unsupported 8-cation-layer (101) slab cleaved from ferroelectric o-HfO2 (Pca21), c as polar axis, F⁻ bound to the positive polar surface and F on O sites of the negative one, areal density 2 per 36 Å² each / r2SCAN+rVV10 (remark: not checked against measurements; includes the effect of the field from its faces' net charge; it may have no barrier to the lower form; only metastable) / excess stress per face along the cell's 5.01 Å edge (positive if tensile): 0.08 N/m / excess stress per face perpendicular to the cell's 5.01 Å edge (positive if tensile): 3.34 N/m / magnitude of the shear excess stress per face along the cell's 5.01 Å edge: 2.00 N/m